tetragonal BaLaMnO4 (I4mm, no. 107) by MACE-MPA-0 (machine-learned potential) -> Voigt–Reuss–Hill shear modulus 45.13 GPa, Hill-averaged Young's modulus 115.2 GPa, second-order elastic constant C11 154.5 GPa, second-order elastic constant C12 54.00 GPa, second-order elastic constant C13 66.01 GPa, second-order elastic constant C33 101.7 GPa
Zn5STe4 (I-4) by PET-MAD-S 1.6 (machine-learned potential) -> Voigt–Reuss–Hill shear modulus 26.14 GPa, Hill-averaged Young's modulus 66.94 GPa, second-order elastic constant C11 79.97 GPa, second-order elastic constant C12 32.86 GPa, second-order elastic constant C13 39.66 GPa, second-order elastic constant C33 72.92 GPa
tetragonal TiCu3Al4 (P4/mmm, no. 123) by SevenNet-l3i5 (machine-learned potential) (remark: doubtful: it relaxed to a cell whose proportions differ from the given one's by over 8%) -> Voigt–Reuss–Hill shear modulus 33.17 GPa, Hill-averaged Young's modulus 90.59 GPa, second-order elastic constant C11 144.3 GPa, second-order elastic constant C12 87.80 GPa, second-order elastic constant C13 97.00 GPa, second-order elastic constant C33 162.6 GPa
CdHg5Se3Te3 (P3m1) by DFT (PBEsol) -> Voigt–Reuss–Hill shear modulus 13.22 GPa, Hill-averaged Young's modulus 36.15 GPa, second-order elastic constant C11 63.46 GPa, second-order elastic constant C12 39.35 GPa, second-order elastic constant C13 31.33 GPa, second-order elastic constant C33 76.08 GPa
monoclinic Cs2TiCl4Br2 (C2/m, no. 12) by DFT (PBEsol) -> Voigt–Reuss–Hill shear modulus 5.08 GPa, Hill-averaged Young's modulus 13.24 GPa, Poisson's ratio (Voigt–Reuss–Hill average) 0.304, polycrystalline P-wave velocity 2.196 km/s, transverse sound velocity vt of the polycrystalline aggregate 1.164 km/s
Sn4STe3 (R-3m) by PET-OMAD-S (machine-learned potential) -> Voigt–Reuss–Hill shear modulus 23.00 GPa, Hill-averaged Young's modulus 59.38 GPa, second-order elastic constant C11 76.69 GPa, second-order elastic constant C12 25.07 GPa, second-order elastic constant C13 40.05 GPa, second-order elastic constant C33 61.61 GPa
LaYLuAlO6 (R3) by SevenNet-l3i5 (machine-learned potential) -> Voigt–Reuss–Hill shear modulus 70.00 GPa, Hill-averaged Young's modulus 181.8 GPa, maximum zone-centre vibrational frequency of the computational cell 667.5 1/cm, mixing energy relative to Y2LuAlO6 and La2LuAlO6 in the R-3 structure 1.996 meV/atom, Poisson's ratio (Voigt–Reuss–Hill average) 0.299, polycrystalline P-wave velocity 5.948 km/s
Pd2InGa (P4/mmm) by DFT (PBEsol) -> Voigt–Reuss–Hill shear modulus 36.89 GPa, Hill-averaged Young's modulus 101.9 GPa, second-order elastic constant C11 176.9 GPa, second-order elastic constant C12 130.8 GPa, second-order elastic constant C13 124.0 GPa, second-order elastic constant C33 180.0 GPa